Relaxed structures from a DFT study of Ti on C's site at the 90° Shockley partial in C (Fd-3m)

They can include metastable forms and reference structures, such as a clean host or a free molecule. Learned potentials proposed many of the starting structures, and made any amorphous part.

The defect in the dipole's cell (C575Ti), relaxed in r2SCAN:
576
Lattice="12.3639 -12.4029 0.0097 13.8274 12.4029 -0.0127 0 0 10.0687" pbc="T T T"
C 12.933 -10.569 0.021
C 14.343 -10.037 0.021
C 9.922 -8.518 0.014
C 14.281 -8.494 0.015
C 11.371 -7.989 0.015
C 15.702 -7.964 0.01
C 6.92 -6.468 0.014
C 11.343 -6.438 0.011
C 15.685 -6.441 0.007
C 8.395 -5.93 0.006
C 12.8 -5.925 0.01
C 12.817 -4.38 0.007
C 17.132 -4.426 0.001
C 5.402 -3.851 0.006
C 14.281 -3.875 0.004
C 18.569 -3.95 0.01
C 9.896 -3.844 0.006
C 18.59 -2.446 0.005
C 22.798 -2.377 0.029
C 9.958 -2.289 0.008
C 14.347 -2.332 0
C 2.362 -1.815 0.021
C 11.474 -1.79 0.005
C 2.203 -0.247 0.039
C 11.626 -0.244 0.015
C 0.717 0.265 0.023
C 4.985 0.316 0.05
C 13.11 0.26 0
C 13.25 1.806 0.003
C 4.838 1.892 0.009
C 8.999 1.931 0.018
C 19.231 2.228 0.009
C 14.738 2.313 -0.002
C 23.839 2.34 0.001
C 10.431 2.379 0.006
C 19.26 3.811 0.01
C 10.485 3.905 0.005
C 14.813 3.859 0.001
C 20.757 4.343 0.004
C 11.932 4.399 0.003
C 16.299 4.363 0.001
C 7.637 5.949 -0.004
C 11.952 5.932 0.005
C 16.317 5.92 0.002
C 9.077 6.444 0.01
C 13.398 6.445 0.003
C 17.788 6.44 0.004
C 9.069 7.958 0.023
C 13.38 7.987 0.004
C 17.768 8.007 0.001
C 10.491 8.486 0.006
C 14.82 8.507 0.003
C 14.757 10.054 0.005
C 11.841 10.558 0
C 20.006 -1.979 0.068
C 20.131 -0.539 0.184
C 8.776 0.448 0.174
C 7.276 0.458 0.844
C 6.949 1.945 1.14
C 7.662 -3.816 1.236
C 7.674 -2.234 1.205
C 9.262 -1.741 1.25
C 18.035 -0.341 1.22
C 15.282 0.238 1.235
C 16.965 2.272 1.249
C 8.329 2.477 1.248
C 5.483 4.457 1.231
C 10.765 -10.584 1.28
C 12.188 -10.049 1.279
C 12.116 -8.502 1.275
C 16.428 -8.471 1.263
C 9.164 -8.023 1.276
C 13.549 -7.981 1.272
C 9.133 -6.449 1.269
C 13.526 -6.44 1.269
C 17.84 -6.442 1.253
C 19.282 -5.957 1.264
C 6.179 -5.944 1.272
C 10.606 -5.925 1.27
C 14.969 -5.928 1.265
C 19.284 -4.459 1.272
C 6.17 -4.351 1.262
C 10.618 -4.365 1.268
C 14.986 -4.395 1.263
C 20.711 -3.956 1.308
C 12.101 -3.861 1.267
C 16.434 -3.902 1.26
C 16.487 -2.366 1.255
C 20.706 -2.445 1.331
C 3.132 -2.322 1.279
C 12.167 -2.314 1.266
C 17.931 -1.903 1.254
C 22.094 -1.902 1.295
C 4.592 -1.763 1.286
C 13.656 -1.809 1.26
C 13.79 -0.264 1.253
C 4.441 -0.2 1.347
C 9.516 -0.19 1.311
Ti 21.54 0.203 1.273
C 2.899 0.292 1.309
C 10.972 0.283 1.282
C 24.75 0.251 1.265
C 19.811 1.681 1.307
C 11.1 1.833 1.268
C 15.439 1.782 1.25
C 2.719 1.854 1.273
C 12.563 2.331 1.263
C 21.588 2.253 1.282
C 4.105 2.402 1.262
C 17.026 3.832 1.257
C 21.508 3.82 1.269
C 12.634 3.874 1.262
C 8.348 3.962 1.258
C 18.525 4.334 1.27
C 9.785 4.43 1.262
C 14.1 4.381 1.26
C 9.798 5.943 1.267
C 14.123 5.927 1.261
C 18.532 5.92 1.264
C 11.234 6.449 1.263
C 15.585 6.441 1.26
C 11.218 7.979 1.266
C 15.565 7.995 1.261
C 12.645 8.501 1.263
C 17.021 8.526 1.261
C 12.586 10.045 1.262
C 14.003 10.57 1.262
C 13.863 12.141 1.262
C 19.455 0.123 1.385
C 7.372 -0.159 2.317
C 6.209 2.47 2.436
C 12.938 -10.567 2.541
C 14.346 -10.034 2.539
C 9.927 -8.517 2.538
C 14.283 -8.494 2.532
C 11.374 -7.987 2.534
C 15.704 -7.969 2.526
C 6.92 -6.469 2.529
C 11.345 -6.438 2.529
C 15.687 -6.443 2.523
C 8.394 -5.927 2.524
C 12.801 -5.924 2.527
C 17.122 -5.941 2.516
C 12.818 -4.381 2.525
C 17.132 -4.431 2.52
C 8.396 -4.341 2.513
C 18.57 -3.966 2.522
C 14.28 -3.875 2.521
C 5.433 -3.821 2.525
C 9.891 -3.837 2.527
C 18.583 -2.483 2.529
C 22.817 -2.392 2.53
C 9.942 -2.278 2.53
C 14.345 -2.334 2.518
C 5.393 -2.222 2.518
C 2.355 -1.817 2.534
C 11.468 -1.786 2.53
C 15.806 -1.839 2.512
C 7.021 -1.7 2.452
C 15.926 -0.29 2.501
C 2.198 -0.246 2.544
C 11.619 -0.243 2.545
C 17.378 0.177 2.472
C 0.724 0.265 2.533
C 13.113 0.261 2.527
C 17.637 1.73 2.533
C 13.252 1.807 2.521
C 4.813 1.941 2.528
C 8.967 1.88 2.516
C 14.742 2.312 2.515
C 23.848 2.342 2.536
C 10.416 2.356 2.523
C 19.26 3.805 2.545
C 10.477 3.895 2.521
C 14.815 3.859 2.516
C 6.205 3.966 2.472
C 20.759 4.34 2.531
C 11.928 4.393 2.52
C 16.302 4.363 2.516
C 7.634 4.456 2.508
C 11.951 5.928 2.52
C 16.32 5.924 2.517
C 7.639 5.956 2.518
C 9.08 6.444 2.529
C 13.398 6.442 2.519
C 17.796 6.447 2.52
C 9.076 7.952 2.541
C 13.38 7.984 2.52
C 17.779 8.024 2.517
C 10.501 8.477 2.533
C 14.819 8.505 2.519
C 14.756 10.052 2.52
C 11.856 10.551 2.528
C 19.966 -1.952 2.632
C 24.119 -0.284 2.552
C 8.823 0.318 2.553
C 22.432 1.774 2.609
C 19.231 2.217 2.576
C 22.734 0.248 2.712
C 5.035 0.445 2.701
C 19.646 -0.477 2.927
C 6.524 0.453 3.377
C 18.131 -0.454 3.603
C 6.853 1.933 3.671
C 10.784 -10.585 3.809
C 12.196 -10.048 3.804
C 12.118 -8.502 3.795
C 16.427 -8.464 3.79
C 9.167 -8.005 3.795
C 13.551 -7.98 3.791
C 9.14 -6.442 3.786
C 13.527 -6.44 3.787
C 17.844 -6.439 3.773
C 6.178 -5.943 3.787
C 10.608 -5.921 3.787
C 14.969 -5.928 3.783
C 19.286 -5.948 3.785
C 6.17 -4.353 3.781
C 10.62 -4.365 3.784
C 14.986 -4.398 3.781
C 19.29 -4.445 3.792
C 20.726 -3.953 3.815
C 12.103 -3.86 3.783
C 16.431 -3.906 3.777
C 7.658 -3.817 3.771
C 16.482 -2.382 3.774
C 20.718 -2.446 3.846
C 3.123 -2.332 3.786
C 12.171 -2.315 3.783
C 7.667 -2.231 3.753
C 17.916 -1.936 3.759
C 22.105 -1.895 3.796
C 4.561 -1.764 3.782
C 13.658 -1.809 3.778
C 9.223 -1.741 3.809
C 13.793 -0.263 3.78
C 22 -0.321 3.818
C 4.293 -0.193 3.844
C 15.275 0.24 3.765
C 24.806 0.246 3.799
C 2.85 0.286 3.813
C 10.922 0.29 3.817
C 20.138 1.718 3.848
C 11.091 1.834 3.787
C 15.432 1.787 3.776
C 2.716 1.858 3.792
C 12.562 2.329 3.779
C 16.95 2.284 3.773
C 21.603 2.304 3.818
C 4.106 2.419 3.789
C 8.293 2.395 3.759
C 17.022 3.839 3.776
C 8.33 3.925 3.766
C 12.634 3.873 3.778
C 21.531 3.852 3.793
C 18.522 4.343 3.788
C 9.776 4.411 3.778
C 14.101 4.38 3.776
C 5.487 4.455 3.752
C 9.793 5.931 3.783
C 14.124 5.925 3.777
C 18.531 5.923 3.78
C 11.235 6.436 3.781
C 15.584 6.439 3.777
C 11.224 7.961 3.782
C 15.564 7.991 3.777
C 12.65 8.492 3.781
C 17.017 8.521 3.776
C 12.597 10.034 3.781
C 14.014 10.566 3.783
C 13.895 12.139 3.791
C 9.369 -0.194 3.857
C 20.513 0.177 3.975
C 6.432 -0.178 4.832
C 17.534 0.19 4.949
C 15.706 -7.96 5.045
C 6.919 -6.463 5.048
C 11.342 -6.439 5.047
C 15.69 -6.435 5.042
C 8.395 -5.927 5.041
C 12.8 -5.924 5.045
C 17.13 -5.929 5.034
C 12.817 -4.38 5.042
C 17.144 -4.411 5.037
C 8.4 -4.35 5.03
C 5.402 -3.85 5.04
C 14.282 -3.874 5.038
C 18.591 -3.927 5.046
C 9.896 -3.843 5.041
C 22.828 -2.423 5.046
C 5.345 -2.294 5.031
C 9.958 -2.288 5.042
C 14.348 -2.331 5.035
C 11.474 -1.79 5.04
C 15.818 -1.836 5.025
C 6.798 -1.726 4.964
C 15.981 -0.293 4.994
C 24.108 -0.29 5.043
C 11.625 -0.244 5.05
C 22.649 0.185 5.046
C 13.109 0.26 5.035
C 17.688 1.736 5.001
C 13.249 1.807 5.038
C 4.839 1.892 5.044
C 14.738 2.313 5.033
C 10.43 2.379 5.04
C 6.211 2.45 4.968
C 19.266 3.813 5.045
C 10.486 3.904 5.039
C 14.813 3.859 5.035
C 6.2 3.956 5.001
C 7.633 4.445 5.022
C 11.932 4.397 5.038
C 16.299 4.363 5.035
C 20.757 4.354 5.043
C 7.639 5.948 5.03
C 11.954 5.929 5.039
C 16.317 5.92 5.036
C 9.08 6.439 5.044
C 13.4 6.441 5.038
C 17.788 6.441 5.037
C 13.384 7.982 5.039
C 17.768 8.007 5.034
C 10.503 8.462 5.038
C 14.823 8.504 5.039
C 14.762 10.05 5.041
C 11.861 10.54 5.039
C 12.943 -10.567 5.063
C 14.348 -10.036 5.059
C 9.919 -8.522 5.055
C 14.285 -8.492 5.051
C 11.369 -7.991 5.052
C 18.626 -2.399 5.052
C 20.071 -1.935 5.137
C 2.366 -1.816 5.058
C 2.212 -0.247 5.08
C 0.735 0.263 5.069
C 4.986 0.316 5.084
C 22.378 1.763 5.069
C 8.999 1.93 5.052
C 19.256 2.228 5.058
C 23.824 2.33 5.054
C 9.075 7.948 5.056
C 8.776 0.448 5.208
C 20.395 -0.457 5.427
C 7.276 0.458 5.878
C 21.898 -0.448 6.149
C 7.674 -2.234 6.239
C 18.079 -0.323 6.244
C 6.949 1.944 6.174
C 10.762 -10.588 6.316
C 12.187 -10.051 6.316
C 12.114 -8.505 6.31
C 16.429 -8.47 6.297
C 9.151 -8.025 6.309
C 13.549 -7.981 6.307
C 9.13 -6.45 6.303
C 13.526 -6.44 6.303
C 17.842 -6.44 6.287
C 19.284 -5.957 6.296
C 6.178 -5.939 6.305
C 10.604 -5.926 6.305
C 14.971 -5.926 6.299
C 19.288 -4.459 6.305
C 10.617 -4.366 6.302
C 14.989 -4.392 6.296
C 6.17 -4.349 6.296
C 20.719 -3.969 6.342
C 12.1 -3.861 6.301
C 16.439 -3.896 6.293
C 7.662 -3.815 6.27
C 16.495 -2.359 6.287
C 3.134 -2.324 6.315
C 12.167 -2.314 6.3
C 17.944 -1.885 6.289
C 22.113 -1.945 6.304
C 4.593 -1.763 6.322
C 13.655 -1.809 6.293
C 9.262 -1.74 6.284
C 13.791 -0.264 6.286
C 9.515 -0.189 6.346
C 15.285 0.24 6.267
C 24.756 0.242 6.301
C 2.906 0.291 6.346
C 10.971 0.283 6.316
C 11.1 1.833 6.302
C 15.442 1.783 6.283
C 2.724 1.855 6.309
C 21.541 2.225 6.307
C 12.563 2.331 6.298
C 16.972 2.275 6.282
C 4.108 2.403 6.297
C 8.329 2.476 6.283
C 17.028 3.834 6.29
C 21.494 3.821 6.298
C 12.634 3.874 6.297
C 8.348 3.961 6.292
C 18.526 4.338 6.304
C 9.785 4.428 6.296
C 14.101 4.381 6.295
C 5.484 4.458 6.265
C 9.799 5.938 6.301
C 14.124 5.926 6.296
C 18.532 5.922 6.297
C 11.236 6.442 6.299
C 15.585 6.44 6.295
C 11.223 7.968 6.302
C 15.566 7.993 6.297
C 12.649 8.493 6.299
C 17.022 8.525 6.296
C 12.592 10.032 6.298
C 14.007 10.565 6.299
C 13.869 12.136 6.303
C 20.713 -2.475 6.375
C 4.445 -0.2 6.383
C 19.894 1.695 6.355
C 19.532 0.154 6.466
C 7.372 -0.159 7.352
C 17.122 -5.941 7.549
C 8.395 -4.341 7.547
C 14.346 -2.333 7.549
C 15.807 -1.837 7.542
C 7.021 -1.7 7.487
C 15.932 -0.287 7.527
C 24.045 -0.295 7.526
C 17.388 0.182 7.492
C 22.481 0.195 7.46
C 22.337 1.761 7.529
C 14.742 2.312 7.547
C 23.806 2.32 7.55
C 6.209 2.47 7.471
C 6.205 3.966 7.507
C 7.633 4.455 7.542
C 12.939 -10.568 7.571
C 14.347 -10.035 7.572
C 9.911 -8.529 7.565
C 14.283 -8.494 7.565
C 11.365 -7.995 7.565
C 15.704 -7.969 7.56
C 6.917 -6.464 7.562
C 11.34 -6.442 7.562
C 15.687 -6.444 7.557
C 8.392 -5.925 7.557
C 12.799 -5.927 7.561
C 12.816 -4.382 7.558
C 17.132 -4.432 7.551
C 18.569 -3.967 7.553
C 14.28 -3.875 7.554
C 5.433 -3.821 7.56
C 9.89 -3.837 7.561
C 18.583 -2.484 7.555
C 22.817 -2.402 7.573
C 9.942 -2.278 7.565
C 5.393 -2.222 7.553
C 2.356 -1.818 7.569
C 11.468 -1.786 7.564
C 2.2 -0.247 7.579
C 11.619 -0.242 7.578
C 0.727 0.263 7.564
C 8.823 0.318 7.588
C 13.113 0.261 7.561
C 17.647 1.735 7.561
C 13.252 1.807 7.554
C 4.814 1.941 7.563
C 8.967 1.88 7.551
C 19.241 2.234 7.602
C 10.416 2.356 7.558
C 19.258 3.814 7.578
C 10.477 3.894 7.556
C 14.815 3.859 7.551
C 11.928 4.392 7.556
C 16.302 4.364 7.55
C 20.753 4.351 7.558
C 11.951 5.927 7.557
C 16.32 5.924 7.552
C 7.638 5.953 7.552
C 9.081 6.438 7.563
C 13.398 6.441 7.556
C 17.795 6.448 7.554
C 9.075 7.942 7.577
C 13.38 7.982 7.557
C 17.779 8.024 7.552
C 10.496 8.471 7.565
C 14.819 8.503 7.555
C 14.755 10.049 7.555
C 11.848 10.547 7.552
C 19.965 -1.951 7.654
C 5.036 0.444 7.736
C 19.631 -0.46 7.898
C 6.524 0.453 8.413
C 18.124 -0.459 8.625
C 21.922 -0.311 8.74
C 6.853 1.933 8.706
C 10.765 -10.587 8.818
C 12.186 -10.052 8.824
C 12.113 -8.505 8.824
C 16.426 -8.466 8.824
C 9.161 -8.009 8.822
C 13.547 -7.983 8.823
C 9.137 -6.444 8.818
C 13.524 -6.442 8.82
C 17.842 -6.442 8.806
C 19.283 -5.952 8.818
C 6.178 -5.943 8.821
C 10.607 -5.923 8.819
C 14.967 -5.931 8.816
C 19.283 -4.453 8.823
C 6.17 -4.353 8.816
C 10.62 -4.366 8.817
C 14.983 -4.4 8.813
C 20.718 -3.959 8.844
C 12.102 -3.861 8.816
C 16.427 -3.91 8.809
C 7.658 -3.817 8.806
C 16.476 -2.385 8.802
C 3.122 -2.332 8.82
C 12.171 -2.315 8.816
C 7.667 -2.231 8.788
C 17.907 -1.945 8.786
C 22.075 -1.881 8.823
C 4.56 -1.764 8.817
C 13.658 -1.809 8.81
C 9.224 -1.741 8.844
C 13.794 -0.263 8.811
C 15.276 0.24 8.794
C 24.759 0.247 8.793
C 2.849 0.285 8.847
C 11.091 1.834 8.821
C 15.432 1.787 8.806
C 2.715 1.858 8.825
C 12.562 2.329 8.814
C 16.948 2.284 8.802
C 21.578 2.302 8.807
C 4.105 2.418 8.823
C 8.293 2.396 8.793
C 17.021 3.84 8.81
C 8.33 3.925 8.801
C 12.634 3.873 8.813
C 21.522 3.85 8.81
C 18.52 4.347 8.821
C 9.775 4.411 8.813
C 14.101 4.38 8.811
C 5.486 4.453 8.786
C 9.792 5.932 8.819
C 14.123 5.926 8.813
C 18.529 5.925 8.815
C 11.232 6.441 8.817
C 15.584 6.439 8.812
C 11.218 7.97 8.82
C 15.564 7.991 8.812
C 12.645 8.497 8.815
C 17.017 8.521 8.811
C 12.586 10.041 8.815
C 14.006 10.568 8.812
C 13.874 12.137 8.8
C 20.697 -2.458 8.867
C 4.293 -0.193 8.879
C 9.369 -0.194 8.892
C 20.445 0.169 8.946
C 10.922 0.29 8.851
C 20.109 1.721 8.867
C 6.432 -0.178 9.867
C 22.697 0.258 9.854
C 6.798 -1.726 9.999
C 15.975 -0.294 10.026
C 24.091 -0.279 10.05
C 17.513 0.184 9.979
C 17.671 1.733 10.031
C 22.417 1.775 10.004
C 6.211 2.45 10.003
C 6.2 3.956 10.035
C 17.122 -5.938 10.068
C 8.4 -4.351 10.064
C 5.344 -2.294 10.065
C 15.815 -1.839 10.058
C 7.632 4.446 10.057
